Simulation summary

zinc blende aluminum phosphide in #216, point defect Mn_i by DD-RSH-CAM (remark: this charge state isn't settled) -> dNN(Mn–P) at q = +2 2.42 angstrom, dNN(Mn–P) at q = +1 2.40 angstrom, dNN(Mn–P) at q = 0 2.40 angstrom